Task: estimate the PBE0-D3(BJ)//ωB97X-D3(BJ) result for the gas-phase dissociative electron attachment e⁻ + RuOF2 → RuF2⁻ + O (remark: not checked against measurements).
Answer: thermochemical threshold energy at 0 K 2.09 eV

Q: What does scalar-relativistic PBE0 give for an isolated pair of neutral O and Cd atoms (lowest electronic state found, classical scattering by the repulsive part of the potential, by centre-of-mass energy) (remark: not checked against measurements)?
A: The momentum-transfer cross section (at 100 eV) is 2.86 Å², the momentum-transfer cross section (at 300 eV) is 1.69 Å², the momentum-transfer cross section (at 1000 eV) is 0.856 Å² and the momentum-transfer cross section (at 3000 eV) is 0.391 Å².

Q: What does HSE give for a Si dangling bond (backed by three Si, a model of the Pb1 centre) near the interface of SiO2 on Si(001) under 1.5% biaxial compression (1.0 Å from interface 1 on the Si side) (remark: one site in one model; this method failed its lab check)?
A: The effective correlation energy U (charge 0) is 0.92 eV.

Task: estimate the r2SCAN+rVV10//rev-vdW-DF2 result for the reaction CH3C(CH)CH3* → CH3C(C)CH3* + H* on W(110) (remark: not checked against measurements).
Answer: reaction energy (each species adsorbed separately) -0.62 eV

Q: What does r²SCAN give for the hop of a single Ag impurity into an adjacent Ta vacancy in Ta (Im-3m, #229) (d = 2.86 Å, Δ(x, y, z) = (0.5, 0.5, 0.5) in fractional coordinates) (remark: not checked against measurements)?
A: The energy barrier is 0.97 eV.

Q: What does GGA-PBEsol give for LaGaBi$_2$ (P6/mmm, #191) (structure optimized with r2SCAN) (remark: without dispersion, so weakly bound layers or chains may lie too far apart)?
A: The mean Fermi velocity is 6.73 ×10⁵ m/s.

Task: estimate the PBEsol on HSE06 geometries result for a silicon monovacancy next to an oxygen atom occupying a carbon lattice site (VSi–OC) in 4H-SiC (4H polytype, charge 0, spin 1, on the hexagonal site of C and the quasi-cubic site of Si, about Cs symmetry, nucleus: O with 3 Si at 1.83 Å, part of the defect, 3.49 Å from the atom with the most spin).
Answer: isotropic ¹⁷O hyperfine coupling a -0.05 MHz, axial ¹⁷O hyperfine coupling b (A∥ = a + 2b) 0.14 MHz, quadrupole coupling eQVzz/h of ¹⁷O 6.59 MHz and net spin on the atom (in its Voronoi cell) 0.006 electrons

Q: What does rev-vdW-DF2 with HSE06 band edges give for Ti on Ge's site in α-quartz GeO2 (P3121) (with the pure elements as reservoirs) (remark: not checked against measurements)?
A: The formation energy with Fermi level in mid gap is -4.23 eV and the most stable charge with Fermi level in mid gap is 0.00 e.

Q: What does GGA-PBEsol give for ZrO$_2$:Co (Pca2₁, 3.12% cation-site substitution, 1.56% of O sites vacant for charge balance) (σ = 0, Zr$_{31}$CoO$_{63}$ SQS (one configuration), monodomain, direction 1 = longest axis, direction 3 = +P defined from the fluorite structure) (remark: not checked against measurements)?
A: The elastic constant C11 is 338 GPa, the elastic constant C22 is 356 GPa, the elastic constant C33 is 356 GPa, the elastic constant C23 is 120 GPa, the elastic constant C13 is 106 GPa and the elastic constant C12 is 133 GPa.

Task: estimate the ωB97M-V//r2SCAN+rVV10 result for the reaction Ge2H6(g) → GeH3* + GeH3* (dissociative adsorption) at the two atoms of one dimer (bare Ge and bare Ge) on otherwise H-terminated Si(001)-(2×1) (cell cross-section 2.36 nm² parallel to the surface) (remark: not checked against measurements).
Answer: adsorption energy before reaction (negative if bound) -0.58 eV and reaction energy (from the separated reactants to the product) -2.38 eV

Q: What does r²SCAN give for tin-doped Hf$_{0.5}$Zr$_{0.5}$O$_2$ in the polar Pca2_1 phase, Sn on 18.8% of cation sites (σ = 0, Hf$_{13}$Zr$_{13}$Sn$_6$O$_{64}$ SQS (one configuration), monodomain, direction 1 = longest axis, direction 3 = +P defined from the fluorite structure) (remark: not checked against measurements)?
A: The piezoelectric constant e33 is -2.49 C/m², the piezoelectric constant e31 is -4.13 C/m², the piezoelectric constant e32 is -2.28 C/m², the piezoelectric constant e15 is -0.67 C/m² and the piezoelectric constant e24 is 0.37 C/m².

Q: What does HSE give for an adatom of Au on free-standing monolayer 1T-PtSe2 (remark: not checked against measurements)?
A: The binding energy of the free neutral atom to the sheet (positive if bound) is 0.92 eV.

Q: What does harmonic transition-state theory on optB88-vdW//rev-vdW-DF2 give for the surface reaction CH$_3$C(C)CH$_2$* + O* ⟶ CH$_3$C(C)CH* + OH* on the Mo(110) slab (remark: the same calculation in rev-vdW-DF2 missed its lab check on barriers)?
A: The log10 of the forward rate constant in s⁻¹ (200 °C, per site at unit coverages) is 0.0, the log10 of the forward rate constant in s⁻¹ (300 °C, per site at unit coverages) is 2.3, the log10 of the forward rate constant in s⁻¹ (400 °C, per site at unit coverages) is 3.9 and the log10 of the backward rate constant in s⁻¹ (300 °C, per site at unit coverages) is 7.3.

Task: estimate the LAK on r2SCAN geometries result for an H atom (neighbours In at 1.89 Å (which has 4 O), In at 2.00 Å (5 O); nearest O at 2.77 and 2.77 Å) at an O vacancy holding one H (charge +1; as H on metal; the missing O was bonded to 2 In and 2 Zn; nearest metals In at 2.0 Å, Zn at 2.2 Å, In at 2.3 Å, Zn at 2.6 Å and In at 3.4 Å) in amorphous oxide with a metal composition of In:Ga:Zn = 4:2:3 (remark: such values missed their lab check, which had only other elements; a learned potential made the glass).
Answer: quadrupole coupling C_Q of ²H 0.036 MHz and field-gradient asymmetry η 0.86

Task: estimate the HSE result for an O vacancy holding one H (charge 0; as H on metal; the missing O was bonded to 1 In and 2 Zn; nearest metals Zn at 1.8 Å, Zn at 1.8 Å, In at 2.6 Å, Ga at 3.3 Å and Ga at 3.7 Å) in amorphous oxide with a metal composition of In:Ga:Zn = 1:2:1 (remark: not checked against measurements; a learned potential made the glass).
Answer: energy relative to the mean of the two neighbouring charge states (positive if this form is never stable) 0.87 eV

Q: What does HSE give for isolated Ti adatom on an unsupported 1T-HfS$_2$ monolayer (remark: a further charge may be stable; a charge is only barely stable)?
A: The highest stable charge is 2 e and the lowest stable charge is -1 e.

Task: estimate the r2SCAN+SOC + Boltzmann transport with a constant mean free path result for SrPd$_2$Bi$_2$ (P4/nmm, #129) (structure optimized with r2SCAN) (remark: not checked against measurements; without dispersion, so weakly bound layers or chains may lie too far apart).
Answer: transverse orbital magnetoresistance Δρ/ρ (averaged over three axes, with field times mean free path at 100 T nm) 2.8 %, transverse orbital magnetoresistance Δρ/ρ (averaged over three axes, with field times mean free path at 1000 T nm) 65 %, longitudinal orbital magnetoresistance Δρ/ρ (averaged over three axes, with field times mean free path at 100 T nm) 0.95 % and longitudinal orbital magnetoresistance Δρ/ρ (averaged over three axes, with field times mean free path at 1000 T nm) 11 %

Q: What does rev-vdW-DF2 give for N(CH$_3$)$_2$* on F-precovered Ir(111), 9.7 F nm⁻² (1.03 nm² of surface per periodic cell)?
A: The shortest bond from adsorbate N to surface Ir is 2.12 Å, the longest C-H bond length within the adsorbate is 1.14 Å and the C-N bond length within the adsorbate is 1.47 Å.

Task: estimate the transition-state theory on rev-vdW-DF2//r2SCAN+rVV10 result for Hf(NO3)4 adsorbed on a full inhibitor layer of acetic acid (bound by AcOH + OH* → C2H3O2* + H2O; 3.4 per nm²), less one molecule per cell, on amorphous SiO$_2$ with 4.1 OH/nm² (cell footprint 1.45 nm²) (remark: not checked against measurements; one patch of a glass that a learned potential made; the slab has a lower form; with estimated vibrations).
Answer: Arrhenius activation energy of molecular desorption (250 °C) 1.19 eV, log10 of the rate constant of molecular desorption in s⁻¹ (150 °C) 5.7, log10 of the rate constant of molecular desorption in s⁻¹ (250 °C) 8.4 and log10 of the rate constant of molecular desorption in s⁻¹ (350 °C) 10.3

Q: What does r2SCAN+rVV10//rev-vdW-DF2 give for SiHOH adsorbed on Si-terminated hexagonal MoSi2(10-11) (remark: the same calculation in rev-vdW-DF2 missed its lab check)?
A: The formation energy (against H2O(g), SiH4(g) and H2(g)) is -1.93 eV.

Q: What does LC-ωPBE-D3(BJ)/SMD//B3LYP-D4 give for W–O bond cleavage in WO$_2$(OH)-OWO$_2$OH (a cluster model of WO$_3$) by H$_3$PO$_4$ in aqueous solution (plus 3 explicit H2O, etchant conc. 1 M, route beginning with attachment of the incoming group to the metal) (remark: this method missed its lab check; no saddle was found, so a constrained structure stands in for it; in ωB97M-V/SMD it lies below a neighboring minimum, so is no barrier from that side; includes the metal's uptake of water; the metal may hold too few waters; forms with a further bridge, which can be much lower, were left out)?
A: The Gibbs energy of the third transition state relative to the separated reactants (W-O breaks, 25 °C) is -2.9 kJ/mol.

Q: What does ωB97M-V//ωB97X-D3(BJ) give for the gas-phase dissociation TiF4(PH3)⁺ (in loosely held pieces) → TiF3(PH3)⁺ + F (remark: not checked against measurements)?
A: The dissociation energy at 0 K is 3.15 eV.

Task: estimate the r2SCAN+rVV10//rev-vdW-DF2 result for the reaction Ru(Cp)* → Ru(cyclo[CCHCHCHCH])* + H* on Ru/Si-terminated CsCl-type RuSi(110) (remark: this method puts whole depositions too far uphill).
Answer: reaction energy (each species adsorbed separately) 0.72 eV

Q: What does HSE06 on r2SCAN geometries give for an O atom (bonded to 3 In and 1 Zn; 2.69 Å from the defect) at an O vacancy holding one H (charge +1; as H on metal; the missing O was bonded to 3 In and 1 Zn; nearest metals In at 1.9 Å, In at 2.5 Å, In at 2.5 Å, Zn at 2.6 Å and In at 3.3 Å) in amorphous oxide with a metal composition of In:Ga:Zn = 5:1:3 (remark: such values missed their lab check; a learned potential made the glass; includes a lasting rearrangement of the glass)?
A: The quadrupole coupling C_Q of ¹⁷O is 3.10 MHz.

Task: estimate the HSE06 ΔSCF on r2SCAN+rVV10 geometries result for an N atom (in CH5InN; bonded to 2 H and In; accepting 2 H bonds from N) of the adsorbed product of the step N-InMe2* + NH3 → N-InMe(NH2)* + CH4 (earlier: InMe3 binds at N-H and loses Me as CH4) on (0001) surface of β-Si$_3$N$_4$ with NH$_2$ and NH coverages of 6.0 and 6.0 nm⁻² (adsorbate coverage of 0.67 per nm²) (remark: its lab check passed, but had no case like this; the product may have lower forms).
Answer: core-level N 1s binding energy (from the vacuum level of the adsorbate-free surface, calibrated to one measured line) 401.65 eV and core-level N 1s binding-energy shift (relative to the substrate's own line) 1.21 eV

Q: What does a collision-limit estimate on PBE0-D3(BJ) give for the gas-phase reaction AlMe(NMe2)2 → AlMe(NMe2) + NMe2 (remark: not checked against measurements)?
A: The log10 of an upper bound on the high-pressure rate constant in s⁻¹ (200 °C) is -20.1, the log10 of an upper bound on the high-pressure rate constant in s⁻¹ (300 °C) is -13.2 and the log10 of an upper bound on the high-pressure rate constant in s⁻¹ (400 °C) is -8.3.

Q: What does DD-PBE0 on r2SCAN geometries give for an extra magnesium atom in sp² amorphous BN (charge state 0, averaged over cells) (remark: not checked against measurements; the glass is a bond-switching model; may be too low, as a lower state was found)?
A: The barrier to migrate 10 Å from its lowest site is 2.66 eV.

Q: What does B3LYP-D4/C-PCM give for the aqueous cleavage of the Ge-Ge bond of GeH2(GeH3)-GeH3 (a cluster model of germanium) by F⁻ (3 further explicit waters, etchant at 1 mol/L, direct path with no adduct) (remark: this method missed its lab check; ωB97M-V's barriers for Ge and SiGe are far above those from measured etch rates)?
A: The Gibbs energy rise at 25 °C (between the two points that set ωB97M-V's barrier) is 166.3 kJ/mol.

Task: estimate the r2SCAN + Boltzmann transport result for Si-terminated fluorite CoSi2(111) with one surface Si vacancy per cell (as-cut spacing of 0.77 Å from the top layer to the (Co) layer below, A = 147 Å² per surface cell) (remark: this method missed its lab check on pure metals).
Answer: diffuseness 1 - p of electron scattering (share of drift momentum lost, 0 if specular) 0.704, added resistivity times thickness per surface of a thick film 13.28 μΩ cm nm, diffuse-scattering cross-section per defect 57.3 Å² and rise in resistivity times thickness over the clean surface's, scaled to one defect per nm² 10.81 μΩ cm nm

Q: What does transition-state theory on optB88-vdW//r2SCAN+rVV10 (no better than guessing on published processes) give for the initial uptake of tricarbonyl(trimethylenemethane)ruthenium after the inhibitor butanal (100 Pa; a layer with a one-molecule gap in each cell wherever it stays) on bare Ru(0001) vs. a-TiO$_2$ (4.1 OH/nm²) (precursor pressure at the surface 10 Pa) (remark: r2SCAN+rVV10 missed its lab check on sticking probabilities; first steps on ideal surfaces, not a film's selectivity; one patch of a glass that a learned potential made; this approach missed its lab check on selectivity; uptake on Ru(0001) is rough; uptake on TiO2 is rough)?
A: The log10 of the uptake rate on Ru(0001) over that on TiO2 (150 °C) is 2.8 and the log10 of the uptake rate on Ru(0001) over that on TiO2 (250 °C) is 2.6.

Task: estimate the optB88-vdW//r2SCAN+rVV10 result for the reaction MoF6 → MoF5* + F* at a full inhibitor layer of bis(dimethylamino)dimethylsilane (bound by SiMe2(NMe2)2 → SiC4H12N* + C2H6N*; 1.1 per nm²) on TiN(100) (clean surface) (cell footprint 1.78 nm²) (remark: not checked against measurements; its electronic state is in doubt).
Answer: reaction energy (from the separated reactants to the adsorbed products) -5.98 eV

Q: What does r2SCAN-D4//ωB97X-D3(BJ) give for the gas-phase dissociative ionization e⁻ + GaMe2(O2CH) → GaMe2⁺ + O2CH + 2 e⁻ (remark: not checked against measurements)?
A: The thermochemical threshold energy at 0 K is 10.78 eV.